DFT results

* siloxane-bridged (0001) face of α-quartz SiO₂, starting bare, with an added HF loading of 3.5 per nm², recoil ejection of SiF(OH) from the surface, kick along the outward normal to the group SiF(OH) as a whole, which has 2 Si-O bonds to the surface and whose Si lies 2.08 Å below the highest atom, 1.44 nm² cell at 0 K, one trajectory after a recoil of 19.79 eV: r²SCAN molecular dynamics ejection angle from the surface normal as the SiFO(OH) clears the surface 46 degrees, lateral KE of the ejected SiFO(OH) as it comes clear 0.35 eV, rotational and vibrational kinetic energy of SiFO(OH) on leaving the surface 1.66 eV, slab KE as the SiFO(OH) fragment clears the surface 4.01 eV, max atomic displacement (slab atoms, at the time of SiFO(OH) escape) 1.70 Å
* diffusion of the pair of substitutional Ti and a vacancy on Si sites along the Σ11 (113)[1-10] symmetric tilt grain boundary in fluorite NiSi2: PBEsol (remark: not checked against measurements) migration barrier Em, [1-10] direction 1.95 eV, migration barrier Em, [33-2] direction 2.95 eV, migration barrier along the easiest direction, referenced to bulk 0.71 eV, migration barrier in the easiest direction minus the bulk's, plus the segregation energy -0.89 eV
* wurtzite ZnO [P63mc], Ag on Zn's site next to a vacancy of Zn, charge -1, atom: O with 3 Zn at 1.88 to 1.89 Å, 2.2 Å from the defect: PBEsol ΔSCF on r²SCAN geometries (remark: such values missed their lab check) binding-energy shift of the O 1s photoemission peak from its position in the defect-free material -1.43 eV
* amorphous In-Ga-Zn-O (In:Ga:Zn = 2:1:3), In atom (bonded to 5 O; to 6 O without the defect; 2.58 Å from the defect) at an O vacancy (charge 0; the missing O was bonded to 3 In and 1 Zn; nearest metals In at 1.7 Å, Zn at 1.9 Å, In at 2.5 Å, In at 2.6 Å and In at 3.2 Å): r²SCAN (remark: such values missed their lab check, which had only other elements; a learned potential made the glass; includes a lasting rearrangement of the glass) C_Q (e²qQ/h) of ¹¹⁵In -170 MHz, ηQ 0.49
* β-Si₃N₄ (10-10) facet functionalized with NH₂ at 4.5/nm² and NH at 4.5/nm², C atom (bonded to 3 H and In; C-In 2.19 Å) of intact adsorbed InMe3, coverage 0.76 per nm²: PBEsol ΔSCF on r²SCAN+rVV10 geometries (remark: its lab check passed, but had no case like this) C 1s core ionization energy (relative to the vacuum level of the surface with no adsorbate, calibrated using one experimental peak) 287.62 eV
* bare AlN(10-10), ordered monolayer of the phosphonic acid C11H26NO3P (R-PO(OH)2 → RPO3H* + H*, R = 11-aminoundecyl, H* on a surface anion), 2.59 molecules per nm², 2 per cell: optB88-vdW on rev-vdW-DF2 geometries (remark: not checked against measurements; protons moved, so the layer isn't quite the equation's product) SAM formation energy per molecule vs the unfunctionalized surface and gas-phase precursor (negative if exothermic) -7.86 eV
* a-HfO₂ with F coverage of 6.7 nm⁻², surface F atom (bonded to Hf; accepting an H bond from N; 1.6 Å below the adsorbate-free surface's top heavy atom) beside intact adsorbed NH3, coverage 0.84 per nm²: HSE06 ΔSCF on r²SCAN+rVV10 geometries (remark: its lab check passed, but had no case like this; one small patch, and a learned potential made the glass; the surface is metastable, as it has a lower form; a bond of the surface opens) F 1s core ionization energy (relative to the vacuum level of the surface with no adsorbate, calibrated using one experimental peak) 690.52 eV
* amorphous InGaZnO₄ with a surface OH density of 6.9 nm⁻², In atom (in ClHInO; bonded to O and Cl, and to 3 O of the surface) of the adsorbed product of the step O-InCl2* + H2O → O-InCl(OH)* + HCl (earlier: InCl3 monomer binds at O-H and loses Cl as HCl), coverage 0.86 per nm²: r²SCAN ΔSCF on r²SCAN+rVV10 geometries (remark: its lab check passed, but had no case like this; one small patch, and a learned potential made the glass; the surface is metastable, as it has a lower form; the product may have lower forms) ΔEB(In 3d5/2) relative to the substrate line 0.93 eV, initial-state contribution to the In 3d5/2 core-level shift relative to the substrate peak 0.69 eV, screening component of the substrate-referenced indium 3d5/2 binding-energy shift 0.24 eV
* amorphous indium-gallium oxide (2:1 In:Ga), In atom (bonded to 7 O; to 6 O without the defect; 3.96 Å from the defect) at an O vacancy (charge 0; the missing O was bonded to 2 In and 2 Ga; nearest metals In at 1.8 Å, Ga at 1.8 Å, In at 2.1 Å, Ga at 2.3 Å and Ga at 3.7 Å): r²SCAN (remark: not checked against measurements; a learned potential made the glass; with the core hole its sign may differ) In 1s binding energy shift in the initial-state approximation, relative to the In mean in the pristine film 0.01 eV, In 1s binding energy shift in the initial-state approximation, relative to the same atom without the defect 0.00 eV
* sapphire (Al₂O₃), substitutional Hf on the Al site neighboring substitutional Ca on the Al site, charge +1, spin 1/2, about C1 symmetry, nucleus: O with 3 Al at 1.86 to 1.94 Å, 1 O at 2.12 Å and 1 Ca at 2.13 Å, 2.12 Å from the atom with the most spin: HSE06 p-orbital spin population in the atom's PAW sphere 0.376 electrons
* amorphous In-Ga-Zn-O (In:Ga:Zn = 2:1:1), O atom (bonded to 3 In and 1 Ga; 3.75 Å from the defect) at an O vacancy (charge +2; the missing O was bonded to 2 In and 1 Ga; nearest metals In at 2.0 Å, In at 2.3 Å, Ga at 2.5 Å, In at 3.1 Å and In at 3.4 Å): r²SCAN (remark: such values missed their lab check; a learned potential made the glass; includes a lasting rearrangement of the glass) electric quadrupole coupling constant C_Q of the O-17 nucleus 1.62 MHz, ηQ 0.49
* Zn on Hf's site near the interface of amorphous HfO2 on amorphous InGaZn4O7, 1.9 Å into the amorphous HfO2 from interface 2, at a site bonded to 8 O: HISS (remark: one site in one model; a metastable level in HSE06; includes a wider rearrangement of the stack; a charge may be bound only by the small cell; the same calculation in HSE06 missed its lab check) (-1/-2) charge transition level above the VBM of amorphous InGaZn₄O₇ 1.51 eV
* Si₀.₅Ge₀.₅(100)-(2×1):Cl surface with one Cl bonded to each dimer atom, one impact of a neutral 25 eV Ne atom, incident along the normal, aimed at a point 0.1 Å from the highest Si atom, on a line that passes 0.64 Å from Cl 1.9 Å above the top and 0.10 Å from Si at the top, slab at 0 K, depths below the host's highest atom, negative above it: r²SCAN molecular dynamics (remark: one trajectory, not a mean) projectile dNN (t = 29.4 fs) 2.27 Å, projectile dNN (t = 38.6 fs) 1.74 Å, projectile dNN (t = 64.1 fs) 2.88 Å, projectile dNN (t = 87.1 fs) 2.53 Å, projectile dNN (t = 99 fs) 2.69 Å, projectile dNN (t = 122.6 fs) 3.45 Å
* non-crystalline WO₃, reaction W-O + HBr → W-Br + H-O of one molecule with one W-O bond, at one 1.91 Å bond picked as typical, with the attacked W bonded to 5 O, and the leaving O to 2 W at an angle of 108° to the bond: r²SCAN+rVV10 (remark: this method missed its lab check on reaction energies; a learned potential made the glass; its cells are open ones, with large voids; the search is unsure in glasses with a metal; the attacked bond doesn't fully break) ΔGr (T = 25 °C, pi = 1 bar for every gas) 0.16 eV, ΔGr (T = 400 °C, pi = 1 bar for every gas) 0.72 eV, ΔGr (T = 900 °C, pi = 1 bar for every gas) 1.44 eV
* wet-chemical Si-Ge bond oxidation in SiGe (SiH₂(OH)-GeH₃ cluster) by aqueous H₂O₂ containing NH₃, 3 further explicit waters, etchant at 1 mol/L, its parts already together, multistep oxidation: ωB97M-V/SMD//B3LYP-D4 (remark: this method missed its lab check; ωB97M-V's barriers for Ge and SiGe are far above those from measured etch rates) in vacuo electronic energy contribution to the free energy of activation at 25 °C -6.5 kJ mol⁻¹, continuum solvation term of the activation Gibbs energy ΔG‡ at 25 °C -12.7 kJ mol⁻¹, zero-point component ΔE_ZPE of the Gibbs activation energy at 25 °C 8.8 kJ mol⁻¹, thermal enthalpy contribution to ΔG‡ at 25 °C -1.9 kJ mol⁻¹, entropic contribution (−TΔS‡) to the Gibbs free energy of activation at 25 °C 58.0 kJ mol⁻¹
* a free-standing (010) film of 6 cation layers cut from non-polar orthorhombic (Pbcn) Hf0.5Zr0.5O2, indexed on a 4.9 × 5.7 × 5.2 Å cell, Hf and Zr in alternate planes, with 1 H2O taken up on each face per 26 Å² cell: r²SCAN+rVV10 (remark: not checked against measurements; it may have no barrier to the lower form; only metastable) surface stress fxx (x along the 4.95 Å cell edge, tensile > 0) 1.37 N/m, τ⊥ (surface stress normal to the 4.95 Å cell edge, tension positive) 2.49 N/m, shear surface stress abs(f12) (axis 1 along the 4.95 Å lattice vector) 3.00 N/m